First-principles data

A Zr$_{\mathrm{Si}}$ center in zircon-type HfSiO$_4$ was studied in DFT-r2SCAN (remark: the spin is unsure; this charge state isn't settled), where its local moment on the Zr atom (charge +3, in its PAW sphere) equals -0.01 μB.